Calculated properties

compound, symmetry, case, theory, remark, ω_max(Γ) [1/cm]
Mg5ZnO6, R32, -1% biaxial strain in the (0001) plane, PBEsol, without LO-TO splitting, 557
TaLuN2, P6_3/mmc, -, HISS, without LO-TO splitting, 719